{"formula": "wurtzite GaN", "sg": "P63mc", "case": "Mn on Ga's site next to a vacancy of N, charge -1, spin 2, about C1 symmetry, nucleus: Ga with 4 N at 1.92 to 1.96 Å, 5.36 Å from the atom with the most spin", "xc": "r2SCAN on HSE06 geometries", "remark": "may be spin-contaminated", "⁶⁹Ga nuclear quadrupole coupling eQV_zz/h [MHz]": -5.78, "net spin within the atom's Voronoi cell [electrons]": -0.006}